Simulation summary

trigonal ordered AlP0.25As0.75 (P3m1, #156) was studied in DFT (PBE), where its lowest optical-branch frequency at the BZ center (negative for an imaginary mode) equals 59.52 1/cm.
Within r2SCAN+D3(BJ), trigonal Te (P3121) (-2.4% biaxial strain in the (0001) plane) is found to have a lowest optical-branch frequency at the BZ center (negative for an imaginary mode) of 88.14 1/cm.
Within SevenNet-0 (machine-learned potential), trigonal Ce2LaO3 (cerium lanthanum oxide) (P-3m1, #164) is found to have a lowest optical-branch frequency at the BZ center (negative for an imaginary mode) of 85.89 1/cm.
CdI2-type cobaltous bromide was studied in rVV10, where its lowest optical-branch frequency at the BZ center (negative for an imaginary mode) equals 94.39 1/cm.
Within PBE+D3(BJ), wurtzite cadmium(II) telluride (P6_3mc, #186) is found to have a lowest optical-branch frequency at the BZ center (negative for an imaginary mode) of 22.12 1/cm.
HfZrSi2S8 (I-4m2) was studied in DFT (PBEsol), where its lowest optical-branch frequency at the BZ center (negative for an imaginary mode) equals -55.53 1/cm.
tetragonal ordered PbHf0.5Zr0.5O3 (P4/mmm, #123) (pressurized to 6 GPa) was studied in MACE-MPA-0+D3(BJ) (machine-learned potential), where its lowest optical-branch frequency at the BZ center (negative for an imaginary mode) equals -117.2 1/cm.
monoclinic YScN2 (yttrium scandium nitride) (C2/m, #12) (+1.6% strain along the [100] axis, no transverse cell relaxation) was studied in DFT (PBEsol), where its lowest optical-branch frequency at the BZ center (negative for an imaginary mode) equals 101.7 1/cm.
Within PET-MAD-S 1.6 (machine-learned potential), 1T-rhodium ditelluride (P-3m1, #164) (under biaxial strain of +2.4% in the (0001) plane, other dimensions fixed) is found to have a lowest optical-branch frequency at the BZ center (negative for an imaginary mode) of 103.0 1/cm.
Li3AlN2 (I41/amd) was studied in DFT (PBEsol), where its lowest optical-branch frequency at the BZ center (negative for an imaginary mode) equals -251.6 1/cm.
rhombohedral ScTlSe2 (scandium thallium selenide) (R-3m, #166) was studied in PET-OMat-S (machine-learned potential), where its lowest optical-branch frequency at the BZ center (negative for an imaginary mode) equals 41.97 1/cm.
ZrSiC2 (P4/mmm) was studied in SevenNet-l3i5 (machine-learned potential) (remark: doubtful: it relaxed to a cell whose proportions differ from the given one's by over 8%), where its lowest optical-branch frequency at the BZ center (negative for an imaginary mode) equals -368.5 1/cm.
Within PET-OMat-S (machine-learned potential), LiLaCdSb2 (Pmmm) is found to have a lowest optical-branch frequency at the BZ center (negative for an imaginary mode) of 22.00 1/cm.
Within PET-MAD-S 1.6 (machine-learned potential), rhombohedral ordered Mg0.5Zn0.5Se (R-3m, #166) is found to have a lowest optical-branch frequency at the BZ center (negative for an imaginary mode) of 64.38 1/cm.
orthorhombic IrPtO4 (iridium platinum oxide) (Cmmm, #65) was studied in SevenNet-0 (machine-learned potential), where its lowest optical-branch frequency at the BZ center (negative for an imaginary mode) equals 108.3 1/cm.
Within PET-OMAD-S (machine-learned potential), hexagonal niobium monophosphide (P-6m2, #187) (+1.5% biaxial strain parallel to (0001)) is found to have a lowest optical-branch frequency at the BZ center (negative for an imaginary mode) of 351.7 1/cm.